Computed values

bare β-Si3N4(0001), surface N atom (bonded to Si, and to Mo of the adsorbate; 1.1 Å above the adsorbate-free surface's top heavy atom) beside reacted MoF6 (split into F3Mo (on N) and 3 × F (on Si)), coverage 0.67 per nm²; r2SCAN+rVV10 (remark: the surface is metastable, as it has a lower form; other products may be lower); d_N-Si 1.81 angstrom; distance from surface N to the bonded Mo atom of the adsorbate 1.68 angstrom